{"compound": "monoclinic ordered BaMnRhAs1.5P0.5", "space_group": "C2, No. 5", "method": "LDA", "near-Fermi-level density of states (DOS, window half-width ≈ 0.2 eV) [states/eV per atom]": 0.586}
{"compound": "monoclinic titanium tin oxide (Ti3SnO8)", "space_group": "P2, No. 3", "system": "under uniaxial strain of -0.75% in the [100] direction", "method": "HSE06", "calculated energy gap [eV]": 3.94}
{"compound": "tetragonal silver cadmium germanide (Ag6CdGe)", "space_group": "P4/mmm, No. 123", "method": "r2SCAN+SOC", "ΔHf [eV/atom]": 0.05}
{"compound": "Ba3MgTa2S9", "space_group": "P-3m1", "method": "HSE06", "density [g/cm³]": 5.101, "average nearest-neighbor distance [Å]": 2.600, "lattice parameter a [Å]": 6.917, "lattice parameter c [Å]": 8.537, "average nearest-neighbor distance at the 2-coordinate S site [Å]": 2.454}
{"compound": "h-O3W", "space_group": "P6/mmm, No. 191", "system": "(11-20)-plane biaxial strain: +2%", "method": "LDA", "electron band mass [mₑ]": 0.23, "experimental value": "unstrained O3W (P21/c): electron mass = 0.9 m_e (298 K, approximate value)"}
{"compound": "tetragonal calcium tin nitride (CaSnN2)", "space_group": "P4/nmm, No. 129", "method": "PBEsol", "cell volume per atom [Å^3/atom]": 15.6}
{"compound": "orthorhombic magnesium tin sulfide (Mg4Sn3S7)", "space_group": "Imm2, No. 44", "system": "under 1.5 GPa", "method": "HSE06", "distance from Mg to its farthest first-shell neighbor [Å]": 2.757, "relative volume change [%]": -2.322}
{"compound": "NbTaGe", "space_group": "I4/mmm", "method": "r²SCAN", "cell volume per atom [Å^3/atom]": 17.3}
{"compound": "Ni4Au2CuAgPb8", "space_group": "C2/m", "system": "at 1 GPa", "method": "vdW-DF2", "near-Fermi-level density of states (DOS, window half-width ≈ 0.4 eV) [states/eV per atom]": 0.564}
{"compound": "orthorhombic Ta5WMo6 intermetallic", "space_group": "Immm, No. 71", "method": "rev-vdW-DF2", "near-Fermi-level density of states (DOS, window half-width ≈ 0.4 eV) [states/eV per atom]": 0.618}
{"compound": "tetragonal lead tin oxide (PbSnO3)", "space_group": "I4/mcm, No. 140", "system": "(001)-plane biaxial strain: -1.5%", "method": "r²SCAN", "E_strained − E_unstrained [meV per atom]": 5.639, "direction-averaged in-plane stress σip (positive for tension) [GPa]": -4.216}
{"compound": "rhombohedral Nb2CoAl3 intermetallic", "space_group": "R-3m, No. 166", "method": "N12", "compression modulus [GPa]": 180}